First-principles data

Compound & Space group & Case & Method & Remark & Result \\
\hline
monoclinic SnGeSi$_2$O$_8$ & C2 & -1% (010) biaxial strain & DFT (r2SCAN) & - & strain energy per atom 0.651 meV/atom; average in-plane stress (tensile positive) -0.374 GPa \\
hexagonal Ca$_7$La & P$\bar{6}$m2 & -3% (0001) biaxial strain & SevenNet-0 (machine-learned potential) & - & strain energy per atom 8.201 meV/atom; average in-plane stress (tensile positive) -1.096 GPa \\
orthorhombic Pt$_3$PdSi$_2$ & Amm2 & +1% (010) biaxial strain & MACE-MPA-0 (machine-learned potential) & - & strain energy per atom 1.446 meV/atom; average in-plane stress (tensile positive) 1.572 GPa \\
hcp lithium & P6$_3$/mmc & -2% [11$\bar{2}$0] uniaxial strain & PET-MAD-S 1.6 (machine-learned potential) & - & strain energy per atom 0.340 meV/atom; uniaxial stress (+ tensile, − compressive) -0.353 GPa \\
tetragonal RuIn$_3$ & P4$_2$/mnm & +3.6% biaxial (001) strain at constant perpendicular cell length & DFT (r2SCAN) & - & strain energy per atom 37.09 meV/atom; average in-plane stress (tensile positive) 6.783 GPa \\
TiAl3-type VPd$_3$ & - & +2.4% biaxial (001) strain at constant perpendicular cell length & DFT (PBEsol) & doubtful & strain energy per atom 22.07 meV/atom \\
BaSrHf2O6 & P4/mmm & +1% uniaxial strain along [110] & DFT (r2SCAN) & - & strain energy per atom 1.069 meV/atom; uniaxial stress (+ tensile, − compressive) 2.592 GPa \\
tetragonal La$_2$CrO$_6$ & I$\bar{4}$2m & -1.5% (001) biaxial strain & PET-OMat-S (machine-learned potential) & - & strain energy per atom 3.011 meV/atom; average in-plane stress (tensile positive) -1.999 GPa \\
aluminum chloride & - & isolated sheet, strained +3% along both in-plane axes & DFT (r2SCAN) & - & strain energy per atom 9.104 meV/atom; average in-plane stress (tensile positive) 1.615 N/m \\
14H-silicon carbide & - & -1.6% (0001) biaxial strain & GFN1-xTB (tight binding) & - & strain energy per atom 9.136 meV/atom; average in-plane stress (tensile positive) -8.306 GPa \\
cubic tricobalt tetrasulfide & Fd$\bar{3}$m & +1.5% (110) biaxial strain & PET-MAD-S 1.6 (machine-learned potential) & - & strain energy per atom 4.034 meV/atom; average in-plane stress (tensile positive) 2.929 GPa \\
pyrite-type iridium oxide & - & +2% (111) biaxial strain & PET-OMat-S (machine-learned potential) & - & strain energy per atom 12.52 meV/atom; average in-plane stress (tensile positive) 9.798 GPa \\
Mo2S3Se & P21/m & +2.4% biaxial strain in the (001) plane, other dimensions held & r2SCAN+D3(BJ) & - & strain energy per atom 16.90 meV/atom; average in-plane stress (tensile positive) 6.033 GPa \\
tetragonal yttrium oxychloride & - & shear strain of +3.38% between the [001] and [100] directions & DFT (LDA) & - & strain energy per atom 2.017 meV/atom; shear stress τ 1.205 GPa \\
monoclinic WGeSi & Cm & +2% (001) biaxial strain & PET-OMat-S (machine-learned potential) & - & strain energy per atom 13.80 meV/atom; average in-plane stress (tensile positive) 7.300 GPa \\
orthorhombic CaMnSnO$_4$ & Imma & +2% [100] uniaxial strain & rigid-ion Morse (force field) & - & strain energy per atom 2.736 meV/atom; uniaxial stress (+ tensile, − compressive) 3.142 GPa \\
Ga2AlAsSb2 & Imm2 & -1% biaxial strain in the (001) plane & MS2 & - & strain energy per atom 1.725 meV/atom; average in-plane stress (tensile positive) -1.146 GPa \\
rhombohedral NaSbTe$_2$ & R$\bar{3}$m & +2.4% [0001] uniaxial strain & CHGNet 0.3.0 (machine-learned potential) & - & strain energy per atom 0.358 meV/atom; uniaxial stress (+ tensile, − compressive) 0.158 GPa \\
cubic Cu$_4$OS & P$\bar{4}$3m & +2% uniaxial deformation along [111], cell otherwise fixed & DFT (PBEsol) & - & strain energy per atom 1.676 meV/atom; uniaxial stress (+ tensile, − compressive) 1.936 GPa \\
trigonal SnSi$_2$Ge$_3$ & P3m1 & +1% uniaxial deformation along [0001], cell otherwise fixed & DFT (r2SCAN) & - & strain energy per atom 1.171 meV/atom; uniaxial stress (+ tensile, − compressive) 1.576 GPa \\
rhombohedral TiSi$_6$C$_7$ & R3m & +1.5% [0001] uniaxial strain & PET-OMat-S (machine-learned potential) & - & strain energy per atom 3.293 meV/atom; uniaxial stress (+ tensile, − compressive) 6.354 GPa \\
orthorhombic Sc$_2$InN$_3$ & Immm & -3% [010] uniaxial strain & PET-OMAD-S+D3(BJ) (machine-learned potential) & - & strain energy per atom 10.83 meV/atom; uniaxial stress (+ tensile, − compressive) -10.66 GPa \\
tetragonal La438 & I4/mmm & +2% (100) biaxial strain & DFT (PBE) & - & strain energy per atom 7.586 meV/atom; average in-plane stress (tensile positive) 4.356 GPa \\
ordered W$_{0.5}$Mo$_{0.5}$Te$_2$ & - & isolated sheet, strained +1.2% along both in-plane axes & DFT (PBE) & - & strain energy per atom 2.874 meV/atom; average in-plane stress (tensile positive) 1.178 N/m \\
trigonal Sr$_2$CaO$_3$ & P$\bar{3}$m1 & +1.2% (0001) biaxial strain & revPBE+D3 & - & strain energy per atom 2.654 meV/atom; average in-plane stress (tensile positive) 2.153 GPa \\
rhombohedral ordered Ga$_{1.5}$Al$_{0.5}$O$_3$ & R3 & -1% (0001) biaxial strain & GFN1-xTB (tight binding) & - & strain energy per atom 1.970 meV/atom; average in-plane stress (tensile positive) -3.108 GPa \\
monoclinic Hf$_3$Zr$_3$N$_4$O$_6$ & Cm & shear strain of +0.75% between the [001] and [100] directions & MACE-MPA-0 (machine-learned potential) & - & strain energy per atom 0.189 meV/atom; shear stress τ 0.556 GPa \\
hexagonal HfMoN$_2$ & P$\bar{6}$m2 & -1.5% (0001) biaxial strain & PET-OMAD-S (machine-learned potential) & - & strain energy per atom 9.602 meV/atom; average in-plane stress (tensile positive) -8.613 GPa \\
orthorhombic CoAuGe$_2$ & Pmn2$_1$ & -4.5% [100] uniaxial strain & PET-OMat-S (machine-learned potential) & - & strain energy per atom 4.149 meV/atom; uniaxial stress (+ tensile, − compressive) -1.775 GPa \\
rhombohedral ordered In$_{0.5}$Al$_{1.5}$O$_3$ & R3 & +2% (0001) biaxial strain & DFT (LDA) & - & strain energy per atom 11.65 meV/atom; average in-plane stress (tensile positive) 9.832 GPa \\
tungsten ditelluride & - & isolated sheet, strained +1.6% along both in-plane axes & DFT (PBEsol) & - & strain energy per atom 5.890 meV/atom; average in-plane stress (tensile positive) 1.677 N/m \\
tetragonal ordered Mo$_{0.5}$W$_{0.5}$O$_3$ & P4mm & +1.2% (110) biaxial strain & WC & doubtful: the cells may differ in a second way, such as a distortion that only some of them made, so their differences needn't come from the stated change & strain energy per atom 4.451 meV/atom \\